Simulation summary

polar orthorhombic (Pca21) HfO2 with N on 3.12% of the anion sites and compensating vacancies on 1.56% of the O sites, (001) film at 0% biaxial strain, Hf32O61N2 cell, uniform polarization reversal through the tetragonal structure
functional: r2SCAN+rVV10
mean anion travel with respect to the cation sublattice: 0.538 angstrom
mean effective charge of an anion over its switching displacement: -1.96 e

HfO<sub>2</sub>:Y (Pca2₁, 12.5% cation-site substitution, 3.12% of O sites vacant for charge balance), (111) film, +2% biaxial strain, Hf<sub>28</sub>Y<sub>4</sub>O<sub>62</sub> SQS cell, homogeneous polarization switching with polar and spacer layers interchanged
functional: r2SCAN+rVV10
mean anion travel with respect to the cation sublattice: 0.418 angstrom
mean effective charge of an anion over its switching displacement: -1.97 e